gas-phase reaction Si(CH3)3(N(CH3)2) + Si(OCH3)(OSiH3)3 → Si(CH3)3(OCH3) + Si(OSiH3)3(N(CH3)2), second reactant: a molecular model of a methoxy group; surface modeled: silica
functional: transition-state theory with Eckart tunneling on PBE0-D3(BJ)//ωB97X-D3(BJ)
remark: not checked against measurements; part of the path wasn't followed, so the barrier may be higher
log10 k at 100 °C (high-pressure limit, k in cm³ molecule⁻¹ s⁻¹): -30.1
log10 k at 200 °C (high-pressure limit, k in cm³ molecule⁻¹ s⁻¹): -27.9
log10 k at 300 °C (high-pressure limit, k in cm³ molecule⁻¹ s⁻¹): -26.3
log10 k at 400 °C (high-pressure limit, k in cm³ molecule⁻¹ s⁻¹): -25.2

metal-ferroelectric-metal stack of (001)-oriented P4mm BaTiO3 and Pt(001) electrodes at zero bias, 17 cation planes thick, ending in BaO, at -1% biaxial strain, fcc Pt strained to fit the film, abrupt single-domain model, at the interface that the polarization points away from
functional: r2SCAN+rVV10
remark: not checked against measurements
film–electrode spacing, measured from the outermost cations to the first electrode plane: 2.70 angstrom
vertical buckling in the electrode's terminating layer at the interface: 0.44 angstrom
Q_Bader/A of the electrode's nearer half: 0.05 e/nm²
mean O Bader charge (outermost O sites of the film): -1.17 e
height of the film's outermost O atom relative to its last cation plane: 0.40 angstrom

cobalt silicide (CoSi) (P2_13, no. 198), free-standing 0.66 nm thick (100) film, 12 atomic layers thick, Co/Si termination on both sides, each cut 0.87 Å above the adjacent Co/Si layer, ordered H adsorption on the top side at a coverage of 5.2 atoms/nm²
functional: RPBE on rescaled r2SCAN geometries
electronic density of states D(EF) per atom of the conducting material: 0.791 states/(eV atom)

amorphous SiO2 surface with an OH density of 4.1 nm⁻², reaction [C4H9O3P]H* + Hf(MeCp)2Me(OMe) → [C4H9O3P]Hf(MeCp)2(OMe)* + CH4 (Hf(MeCp)2Me(OMe) = methoxo(methyl)bis(methylcyclopentadienyl)hafnium) at a full inhibitor layer of butylphosphonic acid (bound by BuPO3H2 + OH* → PC4H10O3* + H2O; 3.4 per nm²), less one molecule per cell,, 10 Pa gas pressure, 1.45 nm² cell
functional: transition-state theory on optB88-vdW//r2SCAN+rVV10
remark: not checked against measurements; from a constrained structure, not a true saddle; one patch of a glass that a learned potential made; the slab has a lower form; the true top may be higher; with estimated vibrations
log10 of the net turnover frequency in s⁻¹ at 150 °C, neglecting competing reactions: 2.7
log10 of the net turnover frequency in s⁻¹ at 250 °C, neglecting competing reactions: 1.5
log10 of the net turnover frequency in s⁻¹ at 350 °C, neglecting competing reactions: 0.7

AlCl2I* → AlClI* + Cl* on Al/Rh-terminated RhAl(110)
functional: harmonic transition-state theory on rev-vdW-DF2
remark: this method missed its lab check on barriers; a pose with a barely broken bond is lower; the saddle has no imaginary mode on a rigid slab
decadic logarithm of the forward rate coefficient in s⁻¹ at 200 °C: 12.1
decadic logarithm of the forward rate coefficient in s⁻¹ at 300 °C: 12.2
decadic logarithm of the forward rate coefficient in s⁻¹ at 400 °C: 12.2
lg(k_rev/s⁻¹) at 300 °C, site-normalised, unit coverages: 12.5

CoSi2(111) (bare, Si-Co-Si termination), I atom (bonded to Si, and to Co of the surface) of intact adsorbed SiH2I2, adsorbate coverage of 0.91 per nm²
functional: r2SCAN ΔSCF on r2SCAN+rVV10 geometries
remark: not checked against measurements; at best metastable, as a reacted form is lower
I 3d5/2 core-electron binding energy shift (ΔCEBE) relative to I bound to Si in an isolated SiH2I2 molecule once the adsorbate-free substrate's work function is added: -0.88 eV
I 3d5/2 XPS shift due to initial-state effects, relative to Si-bound I in SiH2I2 vapor, after adding the work function of the surface without adsorbate: 1.90 eV
final-state contribution to the I 3d5/2 core-level shift relative to I bonded to Si in gas-phase SiH2I2, with the work function of the adsorbate-free surface added: -2.78 eV

B_Ta defect 4.6 Å below the Ta(110) surface
functional: r2SCAN+rVV10 on rescaled rev-vdW-DF2 geometries
remark: the same calculation in rev-vdW-DF2 missed its lab check on pure metals
B-on-Ta defect formation energy E_f (chemical potentials: gas-phase BH3 − 3/2 H2 for B, elemental solid for Ta): 0.76 eV

S on Se's site in free-standing monolayer 1T-SnSe2
functional: DFT-HSE06
remark: the defect holds the carrier little better than the perfect sheet does; such values missed their lab check
(2+/0) level relative to the valence band maximum: -0.08 eV
(2+/0) level's depth below the conduction band minimum: 1.60 eV
ε(+2/0) vs. vacuum: -6.66 eV

wurtzite AlN, silver interstitial defect
functional: DD-RSH-CAM
remark: a lower state may be missing; this method missed its lab check on levels
ZPL position for electron capture by a center of charge +2: 5.47 eV
Franck-Condon shift dFC for capture of an electron by a center of charge +2: 0.86 eV
mean phonon energy ħω for electron capture at q = +2: 68 meV
lower bound to the Huang-Rhys S factor for electron capture at a centre in charge state +2: 12.5
classical electron capture barrier for charge state +2: 6.22 eV
emission maximum assuming radiative electron capture by a center of charge +2: 4.61 eV

reaction Mo(N(CH3)2)3(NH2)* → Mo(HN(CH3)2)(N(CH3)2)2(NH)* on Mo/N-terminated β-Mo2N(001)
functional: RPBE//rev-vdW-DF2
transition-state energy relative to the adsorbed reactant: 1.39 eV

amorphous 1:2:1 indium-gallium-zinc oxide, Ga atom (neighbours O at 1.82, 1.88 and 1.92 Å; nearest metal Zn at 3.17 Å; 1.9 Å from the defect) with the most spin in its sphere at an O vacancy (charge +1; the missing O was bonded to 1 In, 1 Ga and 1 Zn; nearest metals Ga at 1.9 Å, Zn at 2.3 Å, In at 2.5 Å, Ga at 3.2 Å and Zn at 3.2 Å)
functional: HSE06 on r2SCAN geometries
remark: not checked against measurements; a learned potential made the glass; this method's Ga and In couplings were 30 to 70% too small in two measured radicals; the isotropic part lacks core polarization; this form is never the stable one in HSE06
⁶⁹Ga isotropic hyperfine coupling constant: 2090 MHz
⁶⁹Ga hyperfine tensor eigenvalue closest to zero: 2032 MHz
intermediate-magnitude ⁶⁹Ga A-tensor principal component: 2033 MHz
gallium-69 principal hyperfine parameter A of largest magnitude: 2207 MHz

RhCl3 + HCOOH → Rh(HCOO)Cl2 + HCl (gas-phase protonolysis)
functional: PBE0-D3(BJ)//ωB97X-D3(BJ)
remark: the same calculation in ωB97M-V missed its lab check on activation energies; a ground state's spin is unsure
enthalpy of activation at 298 K (singlet pathway, from separated reactants): -20.5 kJ/mol

β-Si3N4, hydrogen interstitial defect, global-minimum configuration found for each charge state
functional: DD-r2SCAN
remark: not checked against measurements
lowest eigenvalue of the elastic dipole tensor in charge state -1, with the Fermi level at the VBM (positive for lattice expansion): 3.0 eV
middle of the three eigenvalues of the elastic dipole P, charge state q = -1, Fermi level pinned at the VBM, P > 0 for expansion: 4.9 eV
P_max(q = -1, EF = E_VBM), largest eigenvalue of the elastic dipole tensor (positive = expansion): 12.7 eV

adsorbate-free Si(100) with buckled Si-Si dimers in a p(2×2) arrangement, O atom (bonded to C, and to Si of the surface) of intact adsorbed CO2, adsorbate coverage of 0.85 per nm²
functional: r2SCAN ΔSCF on r2SCAN+rVV10 geometries
remark: not checked against measurements
ΔBE(O 1s) vs. O bonded to C in CO2(g): -4.93 eV
initial-state term of ΔEB(O 1s) relative to O attached to C in CO2 gas: -1.06 eV
final-state contribution to the O 1s core-level shift relative to O bonded to C in gas-phase CO2: -3.87 eV

gaseous IrCl2⁻, triplet, anion of: iridium dichloride
functional: ωB97X-D3(BJ)
ZPE: 0.053 eV

gas-phase reaction Cr(CO)5(py) → Cr(CO)4(py) + CO, py: pyridine
functional: ωB97M(2)//PBE0-D3(BJ)
remark: this method missed its lab check
bond strength as the dissociation enthalpy at T = 298 K: 161.1 kJ/mol

zinc-blende GeSi (F-43m), Pd on Ge's site, ordered model, neutral
functional: PBEsol (partly with r2SCAN force constants) + T-matrix and Boltzmann transport
remark: the same calculation in r2SCAN missed its lab check; rough, as its electronic state depends on the k-points; the real, disordered material conducts heat much less well; the force constants are rough
lattice thermal conductivity κL (300 K, 1e17 defects/cm³): 106 W/m·K
lattice thermal conductivity κL (300 K, 1e18 defects/cm³): 94.2 W/m·K
phonon contribution to the thermal conductivity at 300 K with 1 × 10¹⁹ defects per cm³: 60.6 W/m·K
phonon thermal conductivity at 300 K and a defect density of 1 × 10²⁰ cm⁻³: 23.9 W/m·K

hafnium oxide (HfO2), recoiling O atom, monoclinic baddeleyite structure, axes a < b < c, β = 99°, bonded to 4 Hf, 192-atom cell at 0 K, kicked along [-1 0.34 0.28], 20° from pointing at a bonded neighbour, on a line that passes 0.7 Å from the Hf atom 2.0 Å ahead, one trajectory after a recoil of 29.7 eV
functional: PBEsol on r2SCAN geometries
remark: not checked against measurements; the pseudopotentials are a few % off in the closest collision
trajectory maximum of E_pot − E_pot(perfect crystal): 21.10 eV

CH3CHC adsorbate on the Si termination of hexagonal MoSi2(10-11)
functional: rev-vdW-DF2
total net Bader charge summed over the adsorbate atoms: -1.44 e
work function change upon adsorption at one adsorbate per 1.07 nm²: -0.46 eV
highest harmonic vibrational frequency of the adsorbate: 3028 cm^-1

gas-phase reaction MoCl5 + Si(NH2)(OSiH3)3 → Mo(NHSi(OSiH3)3)Cl4 + HCl, second reactant: a molecular model of an amino group on oxide; surface modeled: silicon oxynitride
functional: transition-state theory with Eckart tunneling on ωB97M-V//ωB97X-D3(BJ)
remark: not checked against measurements
log10 k at 100 °C (high-pressure limit, k in cm³ molecule⁻¹ s⁻¹): -18.5
log10 k at 200 °C (high-pressure limit, k in cm³ molecule⁻¹ s⁻¹): -18.2
log10 k at 300 °C (high-pressure limit, k in cm³ molecule⁻¹ s⁻¹): -18.0
log10 k at 400 °C (high-pressure limit, k in cm³ molecule⁻¹ s⁻¹): -17.8

Ca3Ga5 (Cmcm), r2SCAN structure, axes a < b < c
functional: r2SCAN + SOC + Boltzmann transport with a constant relaxation time
remark: the same calculation in r2SCAN missed its lab check on Hall coefficients for a constant mean free path; so anisotropic that a polycrystal's value can lie far from the mean
ordinary low-field Hall coefficient RH for B ∥ a at 295 K (negative for electrons): -3.91 ×10⁻¹⁰ m³/C
low-field ordinary Hall constant at 295 K for a field applied along the b direction (positive if hole-like): 7.32 ×10⁻¹⁰ m³/C
initial slope dρ_H/dB of the ordinary Hall resistivity at 295 K for B ∥ c (negative if electron-like): 10.5 ×10⁻¹⁰ m³/C
ordinary ⟨RH⟩ (295 K, B → 0, orientation average): 4.62 ×10⁻¹⁰ m³/C

antiparallel SnS2 homobilayer switching from AbC AcB to AbC BaC stacking by interlayer sliding, under -4% biaxial strain, stacking listed bottom to top, anions in uppercase
functional: optB86b-vdW
remark: not checked against measurements; sensitive to the choice of valence shells
γDW (shear, Frenkel-Kontorova): 0.730 eV/nm
formation energy of a tensile domain wall within the FK model: 1.226 eV/nm
tensile domain wall width (Frenkel-Kontorova model): 6.91 nm

gas-phase F-loss channel [MnF4]⁺ → [MnF3]⁺ + F
functional: ωB97M-V//ωB97X-D3(BJ)
remark: not checked against measurements
energy change on dissociation at 0 K: 1.98 eV

gaseous VOBr2, name: dibromooxovanadium
functional: r2SCAN-D4//ωB97X-D3(BJ)
remark: not checked against measurements
ionization energy (adiabatic): 9.27 eV
vertical first electron affinity: 2.37 eV
EA_ad: 2.68 eV
VDE (anion): 2.95 eV

gas-phase reaction Hf(NMe2)4 + H2S → Hf(NMe2)3(SH) + HNMe2
functional: ωB97M(2)//PBE0-D3(BJ)
remark: not checked against measurements; the reactants first form a complex; the barrier from the reactants' complex may be much higher
ΔH‡ (298 K), one step, relative to separated reactants: -1.7 kJ/mol

one Au adatom on the Se-terminated face of free-standing Janus WSSe monolayer (2H phase)
functional: rev-vdW-DF2
remark: its spin or shape changed in this method; not checked against measurements
formation energy of the neutral defect relative to bulk fcc Au: 2.53 eV

the reaction TaF4* → TaF3* + F* on N-terminated ε-TaN(10-11)
functional: harmonic transition-state theory on rev-vdW-DF2
remark: this method missed its lab check on barriers
decadic logarithm of the forward rate coefficient in s⁻¹ at 200 °C: 8.5
decadic logarithm of the forward rate coefficient in s⁻¹ at 300 °C: 9.4
decadic logarithm of the forward rate coefficient in s⁻¹ at 400 °C: 10.0
lg(k_rev/s⁻¹) at 300 °C, site-normalised, unit coverages: 3.6

hydroxyl-terminated α-Al2O3(0001) (15.3 μ-OH/nm²), band of the bend of OH bonded to two Al (mixed with the bend of OH bonded to two Al and Hf; the lower in wavenumber of 2 such; one mode per cell) at the reacting site after the step O-H* + HfCl4 → O-HfCl3* + HCl, cell area 1.4 nm²
functional: DFT-PBEsol
remark: not checked against measurements; the product may have lower forms; rough, from few k-points
in-plane infrared intensity Ix + Iy per cell: 300 km/mol

cubic InP (F-43m, no. 216), aluminum interstitial defect
functional: DD-RSH-CAM
nearest-neighbour distance dNN of Al (neighbour: P), charge +3: 2.42 angstrom
nearest-neighbour distance dNN of Al (neighbour: P), charge +1: 2.44 angstrom

gas-phase dissociative electron capture by Rh(allyl) producing allyl⁻ and a free Rh atom
functional: ωB97M-V//ωB97X-D3(BJ)
remark: not checked against measurements; a ground state's spin is unsure; an atom's spin-orbit lowering may be too small
thermochemical onset at 0 K: 2.56 eV

Σ57(774)[1-10] STGB in bcc Nb
functional: DFT-r2SCAN
remark: not checked against measurements; the work of separation may be too high
separation energy: 3.73 J/m2

gaseous SbH2(SH), name: dihydrido(sulfanyl)antimony
functional: ωB97M-V//ωB97X-D3(BJ)
contribution of antimony 5p atomic orbitals to the molecular orbital holding the excess electron in the relaxed anion: 64 %
contribution of sulfur 3p atomic orbitals to the molecular orbital holding the excess electron in the relaxed anion: 30 %
excess-electron orbital weight outside the occupied free-atom shells (relaxed anion): 4 %
root-mean-square orbital radius r_rms of the excess electron (relaxed anion): 2.5 angstrom